monoclinic Ge2SnTe3S (space group Cm) | LDA (remark: doubtful: it includes the strain energy of another functional's geometry) | mixing energy relative to Ge2SnTe4 and Ge2SnS4 in the C2/m structure 11.52 meV per atom